| Crystal | Space group | Case | Functional | Remark | Lattice thermal conductivity within one 100 nm grain (a) [W/(m K)] | Lattice thermal conductivity within one 100 nm grain (b) [W/(m K)] | Lattice thermal conductivity within one 100 nm grain (c) [W/(m K)] |
|---|---|---|---|---|---|---|---|
| Pd2Mn | Pnma | at 600 K | DFT-r2SCAN | metallic, and in good metals electrons carry most of the heat; the lattice part leaves out scattering by electrons, so may be too high | 2.1 | 1.9 | 1.9 |
| beryllium phosphorus nitride (BeP2N4) | R-3 | at 600 K | DFT-r2SCAN | - | 13 | 13 | 23 |